r2SCAN meta-GGA predicts that a Ga atom (bonded to 4 O; 2.87 Å from the defect) at interstitial H (charge +1; as a hydroxyl; nearest metals Ga at 2.4 Å, Ga at 2.4 Å, Ga at 2.5 Å, Ga at 2.9 Å and Zn at 3.1 Å) in gallium zinc oxide (amorphous, 5 Ga per 1 Zn) (remark: such values missed their lab check; a learned potential made the glass) has a quadrupole coupling C_Q of ⁷¹Ga of 10.0 MHz and a field-gradient asymmetry η of 0.54.

LAK on r²SCAN geometries predicts that a Ga atom (neighbours O at 1.89, 1.90, 1.94, 2.03, 2.14 and 2.35 Å; nearest metal Ga at 2.84 Å; 2.49 Å from the defect) at interstitial H (charge +1; as a hydroxyl; nearest metals Ga at 2.3 Å, Ga at 2.5 Å, Ga at 2.5 Å, Ga at 2.7 Å and Ga at 3.2 Å) in amorphous In-Ga oxide (In:Ga = 1:5) (remark: such values missed their lab check; a learned potential made the glass) has a quadrupole coupling C_Q of ⁷¹Ga of -26.4 MHz and a field-gradient asymmetry η of 0.42.

r2SCAN meta-GGA predicts that a Ga atom (bonded to 4 O; 3.61 Å from the defect) at an O vacancy holding two H (charge +2; as one H on metal and a hydroxyl; the missing O was bonded to 2 Ga and 2 Zn; nearest metals Ga at 1.7 Å, Ga at 2.3 Å, Zn at 2.4 Å, Zn at 2.5 Å and Ga at 3.5 Å) in gallium zinc oxide (amorphous, 2 Ga per 1 Zn) (remark: such values missed their lab check; a learned potential made the glass) has a quadrupole coupling C_Q of ⁷¹Ga of -14.4 MHz and a field-gradient asymmetry η of 0.26.

LAK on r²SCAN geometries gives a Ga atom (bonded to 4 O at 1.82 to 1.87 Å) (the lower in coupling of 2 such) in Ga2O3 in the amorphous state (melt-quench model no. 8, without defects) (remark: such values missed their lab check; a learned potential made the glass) a quadrupole coupling C_Q of ⁷¹Ga of -16.1 MHz.